When Li<sub>5</sub>ReN<sub>4</sub>(010) surface (Pmmn, #59) (6.7 Å thick film) is calculated with MS-PBEl, the E<sub>vac</sub> − E<sub>CBM</sub> is 1.2 eV.
We ran DFT (r2SCAN) on the (11-20) surface of wurtzite MgS (P63mc) (10.1 Å film) and found that its E<sub>vac</sub> − E<sub>CBM</sub> is 2.6 eV.
We ran DFT (r2SCAN) on CsRbHCl(11-20) surface (R3m, #160) (4.5 Å thick film) and found that its E<sub>vac</sub> − E<sub>CBM</sub> is 0.4 eV.
When IrSnSe(010) surface (P2<sub>1</sub>/c, #14) (9.5 Å thick film) is calculated with mTASK, the E<sub>vac</sub> − E<sub>CBM</sub> is 4.2 eV.